| Compound | Space group | System | Functional | Remark | Result |
|---|---|---|---|---|---|
| Al₂O₃ (aluminium oxide) | - | O recoil, corundum structure, PKA coordinated by 4 Al, 190-atom supercell, T = 0 K, recoil direction about 3° from [1̄010] and 48° from the direction to a bonded neighbor, impact parameter 0.1 Å with the O atom 2.5 Å ahead, single trajectory at a PKA energy of 22.6 eV | r2SCAN molecular dynamics | - | primary knock-on atom (PKA) kinetic energy Ek at a simulation time of 313.73 fs 0.05 eV |
| Mg/Ti co-substituted wurtzite AlN with cation-site fractions of 16.7% Mg and 16.7% Ti | - | (0001) film, -3% biaxial strain, one Al₃₂Mg₈Ti₈N₄₈ SQS | r2SCAN+rVV10 | - | mass density 3.446 g/cm3; effective polar-mode frequency perpendicular to the c-axis 660 cm⁻¹; effective polar-mode frequency along the c-axis 600 cm⁻¹ |
| single Ta atom on freestanding 1H-MoS₂ monolayer with one S vacancy in the top S layer | - | saddle-point geometry for through-sheet diffusion | r2SCAN+rVV10 | - | sheet deformation energy 7.64 eV |
| wurtzite zinc(II) oxide | - | Al_Zn-V_Zn complex, charge-state-specific ground-state geometry | HSE | not checked against measurements | formation energy relative to the unstrained crystal at -1.5% hydrostatic volume strain, defect charge 0 -22 meV; formation energy relative to the unstrained crystal at +1.5% hydrostatic volume strain, defect charge 0 4 meV; formation enthalpy change of the defect in charge state 0 with -2% equibiaxial strain in the (001) plane -30 meV; formation enthalpy change of the defect in charge state 0 with +2% equibiaxial strain in the (001) plane -52 meV; ΔE_form (-1% strain, uniaxial stress ∥ [100], q = 0, most stable orientation) -13 meV; ΔE_form (+1% strain, uniaxial stress ∥ [100], q = 0, most stable orientation) -18 meV |
| splitting of Si(OSiH₃)₂(OH)-OSiH₃ (model cluster for SiO₂) at its Si–O bond by the OH⁻ anion together with the N(CH₃)₄⁺ cation in aqueous medium | - | 1 M pre-complexed etchant, +3 explicit H2O, associative route | B3LYP-D4/C-PCM | this method missed its lab check | free energy rise between the two structures that determine the ωB97M-V barrier (25 °C) 81.8 kJ mol⁻¹ |
| decomposition of *Al(CH₃)₃ to *Al(CH₃)₂ and *CH₃ over Al-terminated θ-CuAl₂(001) already covered by 8.2 Cl adatoms per nm² | - | periodic surface cell of 1.46 square nanometres | harmonic transition-state theory on rev-vdW-DF2 | this method missed its lab check on clean surfaces' barriers; the surface itself rearranges; the layer rearranges into a higher form than its reference, and a lower one may exist; any barrier to entering the layer is left out; may be too fast, as any rise to the separated fragments isn't counted | log10(reaction probability per collision from the gas) at 300 °C, site blocking by the layer ignored -5.9 |
| In-Ga-Zn oxide (amorphous, 2:2:1 metal atomic ratio) | - | O atom (of a hydroxyl; neighbours Zn at 2.08 Å (which has 4 O), Zn at 2.08 Å (5 O), In at 2.18 Å (5 O); H at 0.988 Å; 0.99 Å from the defect) at interstitial H (charge +1; as a hydroxyl; nearest metals Zn at 2.5 Å, Zn at 2.6 Å, Ga at 2.7 Å, In at 2.7 Å and In at 2.9 Å) | LAK on r2SCAN geometries | such values missed their lab check; a learned potential made the glass | ¹⁷O NMR quadrupolar coupling parameter C_Q -5.31 MHz; quadrupolar asymmetry parameter ηQ 0.69 |
| gas-phase insertion Pt(MeCp)(CH3)3 + SiH2 → Pt(SiH2CH3)(MeCp)(CH3)2 | - | - | transition-state theory with Eckart tunneling on ωB97M-V//ωB97X-D3(BJ) | this method missed its lab check on rates; a lower saddle may exist; may be far slower at low pressure | base-10 logarithm of the limiting high-pressure rate constant k∞ in cm³ molecule⁻¹ s⁻¹ at 100 °C -17.5; base-10 logarithm of the limiting high-pressure rate constant k∞ in cm³ molecule⁻¹ s⁻¹ at 200 °C -16.9; base-10 logarithm of the limiting high-pressure rate constant k∞ in cm³ molecule⁻¹ s⁻¹ at 300 °C -16.5; base-10 logarithm of the limiting high-pressure rate constant k∞ in cm³ molecule⁻¹ s⁻¹ at 400 °C -16.2 |
| bare Ru(0001) slab | - | C atom (bonded to 3 H and N; one of 4 alike) of intact adsorbed Hf(NEtMe)4, θ = 0.63 nm⁻² | PBEsol ΔSCF on r2SCAN+rVV10 geometries | not checked against measurements | core-level C 1s binding-energy shift (relative to C bonded to 3 H and N in gaseous Hf(NEtMe)4, after adding the adsorbate-free surface's work function) -0.44 eV |
| the gas-phase dissociative ionization e⁻ + CoCl(tmeda) → Co(tmeda)⁺ + Cl + 2 e⁻ | - | tmeda: tetramethylethylenediamine | B2GP-PLYP-D3(BJ)//ωB97X-D3(BJ) | not checked against measurements | Eth (thermochemical, 0 K) 9.43 eV |
| wurtzite gallium(III) nitride | - | Al_Ga-V_Ga complex, charge -2, spin 1/2, about C1 symmetry, nucleus: Ga with 4 N at 1.94 to 1.96 Å, 4.74 Å from the atom with the most spin | r2SCAN on HSE06 geometries | - | nuclear quadrupole coupling constant (NQCC) of gallium-69 3.07 MHz; spin density integrated over the atom's Voronoi cell 0.003 electrons |
| amorphous Ga-Zn oxide (Ga:Zn = 1:2) | - | O atom (bonded to 2 Ga and 2 Zn; 3.04 Å from the defect) at an O vacancy (charge 0; the missing O was bonded to 2 Ga and 2 Zn; nearest metals Ga at 1.6 Å, Ga at 1.7 Å, Zn at 2.6 Å, Zn at 2.8 Å and Zn at 3.3 Å) | r²SCAN | such values missed their lab check; a learned potential made the glass; includes a lasting rearrangement of the glass | ¹⁷O NMR quadrupolar coupling parameter C_Q -2.64 MHz; quadrupolar asymmetry parameter ηQ 0.63 |
| layered hexagonal (held flat) ZnO with Mg on 66.7% of the cation sites | - | clamped to the wurtzite phase's (0001) plane at 0% biaxial strain, one quasi-random Mg32Zn16O48 cell | r2SCAN+rVV10 | not checked against measurements | lattice parameter a 3.257 angstrom; unit-cell edge c 4.490 angstrom |
| In-Ga-Zn oxide (amorphous, 10:1:1 metal atomic ratio) | - | In atom (bonded to 6 O; 2.76 Å from the defect) at interstitial H (charge -1; as H on metal; nearest metals In at 1.8 Å, In at 2.1 Å, In at 2.8 Å, In at 2.8 Å and In at 2.8 Å) | LAK on r2SCAN geometries | such values missed their lab check, which had only other elements; a learned potential made the glass; usually not the lowest form at this charge | ¹¹⁵In quadrupolar coupling constant C_Q 163 MHz |
| amorphous InGaZnO₄ quenched at 3 K/ps | - | In atom (neighbours O at 2.08, 2.22, 2.29, 2.38 and 2.39 Å; H at 1.79 Å; nearest metal Ga at 3.02 Å; 1.79 Å from the defect) at interstitial H (charge -1; as H on metal; nearest metals In at 1.8 Å, Ga at 2.1 Å, Ga at 2.6 Å, Ga at 2.8 Å and Ga at 2.8 Å) | HSE06 on r2SCAN geometries | such values missed their lab check, which had only other elements; a learned potential made the glass; usually not the lowest form at this charge; includes a lasting rearrangement of the glass | ¹¹⁵In quadrupolar coupling constant C_Q -416 MHz; quadrupolar asymmetry parameter ηQ 0.45 |
| β-Si3N4(0001) with 6.0 NH2 and 6.0 NH per nm² | - | Se atom (in HSe, which has no bond to the surface; bonded to H; accepting 4 H bonds from N) of reacted H2Se (split into HSe (with no bond to the surface) and H (on N)), coverage 0.67 per nm² | r2SCAN on r2SCAN+rVV10 geometries | other products may be lower | Q_Bader of Se (ground state) -0.59 e; QTAIM charge of Se in the presence of the core hole, including the hole's charge -0.14 e; number of electrons gained by the adsorbate on core-hole formation from Bader analysis, which overestimates the charge transfer 0.22 |
| an isolated pair of neutral Ni and Ge atoms | - | lowest electronic state found, classical scattering by the repulsive part of the potential, by centre-of-mass energy | scalar-relativistic CCSD(T) | not checked against measurements; less sure, as one determinant describes the pair poorly | diffusion cross-section Q⁽¹⁾ at E = 100 eV 3.55 Å²; diffusion cross-section Q⁽¹⁾ at E = 300 eV 2.27 Å² |
| [Ru(NH₃)₆]³⁺ in aqueous solution | - | spin-1/2 octahedral complex | ωB97M-V/SMD//B3LYP-D4 with 12 explicit outer waters | - | net IAO charge on the outer-sphere waters 0.37 e |
| gas-phase fragmentation of precursor ion [W(O)H₂]⁺ to rearranged product ion [WH₂]⁺ by neutral loss of O | - | - | ωB97M-V//ωB97X-D3(BJ) | not checked against measurements | energy change on dissociation at 0 K 7.41 eV |
| gas-phase dissociative ionization e⁻ + iPr-amd → (CH3)2CHNCNCH(CH3)2⁺ + CH3 + 2 e⁻ | - | parent molecule: the neutral radical of the N,N'-diisopropylacetamidinato ligand | B2GP-PLYP-D3(BJ)//ωB97X-D3(BJ) | not checked against measurements | Eth (thermochemical, 0 K) 9.19 eV |
| TiN (titanium mononitride) | Fm3̄m | H bound to the N vacancy, nearest neighbors of H: 6 Ti | r²SCAN | not checked against measurements | vacancy trapping energy of interstitial hydrogen neglecting zero-point energy (positive when trapping is favorable) 2.83 eV; vacancy trapping energy of interstitial hydrogen with zero-point correction (positive when trapping is favorable) 2.92 eV |
| HfZrO4 | P21 | Y on Hf's site, an ordered alloy, in the growth that favours it most, with chemical potentials relative to the elements of -8.3 eV for Y and -9.21 eV for Hf | r2SCAN with HSE06 band edges | not checked against measurements | defect formation energy at the valence band maximum (q = +1) 1.30 eV; defect formation energy at the valence band maximum (q = -1) 2.61 eV; defect formation energy with EF halfway between the VBM and CBM -0.24 eV |
| hydrogenated amorphous silicon carbonitride (SiCN:H) with 21% H (modelled as Si46N32C26H28) | - | reaction Si-N + H2O → Si-OH + H-N of one molecule with one Si-N bond, at one 1.79 Å bond picked as typical, with the attacked Si bonded to 3 N and 1 C, and the leaving N to 3 Si at angles of 116° and 120° to the bond | transition-state theory on r2SCAN+rVV10 | not checked against measurements; the glass is a bond-switching model; the attacked bond doesn't fully break; a higher saddle may lie on the way; no tunnelling or back reaction | pre-exponential factor including the ZPE term at 25 °C (log10 of the value in s⁻¹) 14.1; pre-exponential factor including the ZPE term at 400 °C (log10 of the value in s⁻¹) 13.1; pre-exponential factor including the ZPE term at 900 °C (log10 of the value in s⁻¹) 12.7 |
| monoclinic hafnium dioxide | - | As_O center, oxygen site having 4 hafnium neighbours, mean distance 2.20 Å, excess of spin-up over spin-down worth 0 μB at charge +5 and 1 μB at charge +4, charge +5 relaxed to a metastable form | DD-r2SCAN | it has rearranged away from the named sites; one charge is never the lowest (negative U); an unsure charge correction; the host also self-traps holes; such barriers missed their lab check, and real ones can be far lower | classical thermal barrier for hole capture from the 1D configuration-coordinate model, starting charge state +4 0.03 eV; activation barrier for capture of a hole at charge +4, Marcus model 0.02 eV |